Calculated properties

DFT-HSE06 run on monoclinic ZnCuAgSiTe4 in Pc, no. 7 finished: magnetization M = 0.0 μB per atom